Compound  Symmetry  expt.  Method  Modulus of rigidity [GPa]  Young's modulus (Y) [GPa]
cubic bismuth trioxide  Fd-3m, No. 227  Bi2O3 (β (tetragonal)): Young's modulus 90 GPa (490 nm film on fused quartz, (021) oriented, nanoindentation)  r2SCAN+rVV10  21.7  55.3
triclinic Mn2TiO6  P1, No. 1  -  r²SCAN  79  206
MnTe2  P-3m1  -  r²SCAN  12  31
orthorhombic CdTe2  Pnnm, No. 58  -  r2SCAN+rVV10  12  32
orthorhombic PtHfO4  Cmmm, No. 65  -  r²SCAN  93  248
tetragonal BeGaBO4  I-4, No. 82  -  r²SCAN  99  249
trigonal Hf4ZrAl3C7  P3m1, No. 156  -  r²SCAN  170  405
Y4O4S3  Amm2  -  r²SCAN  50  128